First-principles data

r2SCAN predicts that Ge2 Ir2 Mg1 Zn3 (P3m1, trigonal) has a nearest neighbours (Ir–Ge) of 2.41 Å, a nearest neighbours (Ir–Zn) of 2.62 Å and a nearest neighbours (Mg–Zn) of 2.74 Å.